At the PET-OMat-S (machine-learned potential) level, CrMoSb<sub>4</sub> (P2/m, no. 10) ((001)-plane biaxial strain: -1.5%, cell clamped out of plane) shows an E<sub>strain</sub> of 5.495 meV atom⁻¹ and a mean biaxial stress (tension positive) of -2.659 GPa.

According to SevenNet-0 (machine-learned potential), GeSiN<sub>2</sub>O (P2<sub>1</sub>, no. 4) ((100)-plane biaxial strain: +3%, cell clamped out of plane) has an E<sub>strain</sub> of 18.50 meV atom⁻¹ and a mean biaxial stress (tension positive) of 7.454 GPa.

According to MACE-MPA-0 (machine-learned potential), Au<sub>2</sub>Ni<sub>5</sub> (C2/m, no. 12) ((001)-plane biaxial strain: -3%, cell clamped out of plane) has an E<sub>strain</sub> of 29.69 meV atom⁻¹ and a mean biaxial stress (tension positive) of -13.55 GPa.

At the Tersoff (force field) level, 4H-SiC (P63mc) (-2.4% biaxial strain in the (0001) plane, other dimensions held) shows an E<sub>strain</sub> of 24.00 meV atom⁻¹ and a mean biaxial stress (tension positive) of -16.24 GPa.

According to MACE-MPA-0+D3(BJ) (machine-learned potential), LaRbF<sub>4</sub> (R-3m, no. 166) (under biaxial strain of +0.8% in the (0001) plane) has an E<sub>strain</sub> of 0.874 meV atom⁻¹ and a mean biaxial stress (tension positive) of 0.886 GPa.

According to MACE-MPA-0 (machine-learned potential), Sn<sub>8</sub>CuAu (C222, no. 21) (+1% [100] uniaxial strain) has an E<sub>strain</sub> of 0.293 meV atom⁻¹ and a σ (uniaxial, tension positive) of 0.371 GPa.

At the DFT-r2SCAN level, VCoSi (F-43m) (+2% biaxial strain in the (001) plane) shows an E<sub>strain</sub> of 12.15 meV atom⁻¹ and a mean biaxial stress (tension positive) of 7.314 GPa.

According to PET-OMat-S (machine-learned potential), ordered K<sub>0.5</sub>Na<sub>0.5</sub>Cl (P-3m1, no. 164) (under biaxial strain of -0.75% in the (0001) plane) has an E<sub>strain</sub> of 0.391 meV atom⁻¹ and a mean biaxial stress (tension positive) of -0.310 GPa.